Simulation summary

interstitial H in amorphous Ga-Zn oxide (Ga:Zn = 2:1), charge -1, as a hydroxyl whose O is bonded to Ga at 1.93 Å, Zn at 2.03 Å, with the next O 2.5 Å from H
functional: r²SCAN
remark: a learned potential made the glass; this method's wavenumbers just missed their lab check
harmonic wavenumber of the O–H stretching mode: 3707 cm-1
O-H bond length: 0.968 Å
net Bader charge of H: 0.57 e

H_i defect in amorphous In-Ga-Zn oxide, cation ratio In:Ga:Zn = 4:2:3, charge -1, as a hydroxyl whose O is bonded to In at 2.30 Å, In at 2.33 Å, In at 2.33 Å, with the next O 2.35 Å from H
functional: r²SCAN
remark: a learned potential made the glass; this method's wavenumbers just missed their lab check
harmonic wavenumber of the O–H stretching mode: 3638 cm-1
O-H bond length: 0.971 Å
net Bader charge of H: 0.56 e

H at an interstitial site in low-density amorphous InGaZnO4, ρ = 5.53 g cm⁻³, charge +1, as a hydroxyl whose O is bonded to Zn at 2.05 Å, In at 2.12 Å, with the next O 2.5 Å from H
functional: r²SCAN
remark: a learned potential made the glass; this method's wavenumbers just missed their lab check
harmonic wavenumber of the O–H stretching mode: 3744 cm-1
O-H bond length: 0.967 Å
net Bader charge of H: 0.57 e

H_i defect in amorphous In-Ga-Zn oxide, cation ratio In:Ga:Zn = 1:3:2, charge -1, as a hydroxyl whose O is bonded to Ga at 2.05 Å, Zn at 2.09 Å, Zn at 2.30 Å, with the next O 2.22 Å from H
functional: r²SCAN
remark: a learned potential made the glass; this method's wavenumbers just missed their lab check
harmonic wavenumber of the O–H stretching mode: 3637 cm-1
O-H bond length: 0.971 Å
net Bader charge of H: 0.57 e

interstitial H in amorphous In-Ga-Zn oxide (In:Ga:Zn = 1:3:6), charge -1, as a hydroxyl whose O is bonded to Zn at 2.02 Å, Zn at 2.08 Å, In at 2.41 Å, with the next O 2.18 Å from H
functional: r²SCAN
remark: a learned potential made the glass; this method's wavenumbers just missed their lab check
harmonic wavenumber of the O–H stretching mode: 3554 cm-1
O-H bond length: 0.976 Å
net Bader charge of H: 0.58 e

H_i defect in amorphous In-Ga-Zn oxide, cation ratio In:Ga:Zn = 10:1:1, charge +1, as a hydroxyl whose O is bonded to Zn at 2.00 Å, In at 2.24 Å, In at 2.32 Å, with the next O 1.79 Å from H
functional: r²SCAN
remark: a learned potential made the glass; this method's wavenumbers just missed their lab check
harmonic wavenumber of the O–H stretching mode: 3203 cm-1
O-H bond length: 0.990 Å
net Bader charge of H: 0.62 e

interstitial H in amorphous In-Ga oxide (In:Ga = 1:1), charge -1, as a hydroxyl whose O is bonded to In at 2.18 Å, In at 2.24 Å, In at 2.61 Å, with the next O 1.88 Å from H
functional: r²SCAN
remark: a learned potential made the glass; this method's wavenumbers just missed their lab check
harmonic wavenumber of the O–H stretching mode: 3553 cm-1
O-H bond length: 0.975 Å
net Bader charge of H: 0.57 e

interstitial H in amorphous Ga2O3, charge -1, as a hydroxyl whose O is bonded to Ga at 1.96 Å, Ga at 1.99 Å, with the next O 1.63 Å from H
functional: r²SCAN
remark: a learned potential made the glass; this method's wavenumbers just missed their lab check
harmonic wavenumber of the O–H stretching mode: 3215 cm-1
O-H bond length: 0.988 Å
net Bader charge of H: 0.62 e

interstitial H in amorphous In-Ga-Zn oxide (In:Ga:Zn = 2:2:1), charge -1, as a hydroxyl whose O is bonded to Ga at 2.06 Å, Zn at 2.09 Å, Zn at 2.10 Å, with the next O 1.74 Å from H
functional: r²SCAN
remark: a learned potential made the glass; this method's wavenumbers just missed their lab check
harmonic wavenumber of the O–H stretching mode: 3212 cm-1
O-H bond length: 0.992 Å
net Bader charge of H: 0.62 e

hydrogen interstitial defect in a-In-Zn-O, In/Zn = 1/1, charge +1, as a hydroxyl whose O is bonded to In at 2.13 Å, In at 2.24 Å, with the next O 2.12 Å from H
functional: r²SCAN
remark: a learned potential made the glass; this method's wavenumbers just missed their lab check
harmonic wavenumber of the O–H stretching mode: 3580 cm-1
O-H bond length: 0.975 Å
net Bader charge of H: 0.60 e

interstitial H in amorphous In-Zn oxide (In:Zn = 1:5), charge +1, as a hydroxyl whose O is bonded to Zn at 1.98 Å, Zn at 2.00 Å, Zn at 2.13 Å, with the next O 2.65 Å from H
functional: r²SCAN
remark: a learned potential made the glass; this method's wavenumbers just missed their lab check
harmonic wavenumber of the O–H stretching mode: 3705 cm-1
O-H bond length: 0.968 Å
net Bader charge of H: 0.57 e

hydrogen interstitial defect in a-In-W-O, In/W = 14/1, charge -1, as a hydroxyl whose O is bonded to In at 2.10 Å, In at 2.11 Å, with the next O 1.66 Å from H
functional: r²SCAN
remark: a learned potential made the glass; this method's wavenumbers just missed their lab check
harmonic wavenumber of the O–H stretching mode: 3023 cm-1
O-H bond length: 1.000 Å
net Bader charge of H: 0.62 e

interstitial H in amorphous In-Ga oxide (In:Ga = 3:1), charge +1, as a hydroxyl whose O is bonded to Ga at 2.12 Å, In at 2.23 Å, In at 2.25 Å, with the next O 1.89 Å from H
functional: r²SCAN
remark: a learned potential made the glass; this method's wavenumbers just missed their lab check
harmonic wavenumber of the O–H stretching mode: 3323 cm-1
O-H bond length: 0.989 Å
net Bader charge of H: 0.61 e

interstitial H in amorphous Ga-Zn oxide (Ga:Zn = 1:1), charge +1, as a hydroxyl whose O is bonded to Zn at 2.02 Å, Zn at 2.07 Å, Zn at 2.24 Å, with the next O 2.66 Å from H
functional: r²SCAN
remark: a learned potential made the glass; this method's wavenumbers just missed their lab check
harmonic wavenumber of the O–H stretching mode: 3748 cm-1
O-H bond length: 0.966 Å
net Bader charge of H: 0.56 e

interstitial H in amorphous In-Ga-Zn oxide (In:Ga:Zn = 5:1:6), charge +1, as a hydroxyl whose O is bonded to In at 2.18 Å, In at 2.26 Å, In at 2.26 Å, with the next O 1.5 Å from H
functional: r²SCAN
remark: a learned potential made the glass; this method's wavenumbers just missed their lab check
harmonic wavenumber of the O–H stretching mode: 2434 cm-1
O-H bond length: 1.032 Å
net Bader charge of H: 0.62 e

interstitial H in amorphous Ga-Zn oxide (Ga:Zn = 5:1), charge -1, as a hydroxyl whose O is bonded to Ga at 2.01 Å, Ga at 2.01 Å, with the next O 2.35 Å from H
functional: r²SCAN
remark: a learned potential made the glass; this method's wavenumbers just missed their lab check
harmonic wavenumber of the O–H stretching mode: 3672 cm-1
O-H bond length: 0.970 Å
net Bader charge of H: 0.58 e